First-principles data

[r²SCAN+rVV10] Al2SbAs (P-4m2), Re on Al's site, an ordered alloy (remark: this charge state isn't settled): net atomic charge of Re from Bader analysis, defect charge state +1 = 0.27 e
[DFT-r2SCAN] ordered Sc₀.₁₂₅Al₀.₈₇₅N (Cm), Re replacing Al (Re_Al), atomically ordered alloy, substitution at the 2a Wyckoff site, 4 neighbouring N atoms, average site–N distance 1.91 Å (remark: this charge state isn't settled): net atomic charge of Re from Bader analysis, defect charge state +1 = 1.65 e, net atomic charge of Re from Bader analysis, defect charge state 0 = 1.30 e, net atomic charge of Re from Bader analysis, defect charge state -1 = 0.91 e, net atomic charge of Re from Bader analysis, defect charge state -2 = 0.43 e, net atomic charge of Re from Bader analysis, defect charge state -3 = -0.11 e